Calculated properties

| Crystal | Symmetry | Case | Theory | Remark | ⁶⁹Ga isotropic hyperfine coupling [MHz] | Axial hyperfine coupling constant b of ⁶⁹Ga (with A∥ = a + 2b) [MHz] |
|---|---|---|---|---|---|---|
| wurtzite GaN | P63mc | Mn on Ga's site next to Zn on Ga's site, charge -1, spin 2, about Cs symmetry, nucleus: Ga with 4 N at 1.92 to 1.95 Å, 3.2 Å from the atom with the most spin, mean of 2 alike | r2SCAN on HSE06 geometries | the isotropic part lacks core polarization; in a test radical the isotropic part was over 25% off the all-electron value | 15.1 | 0.91 |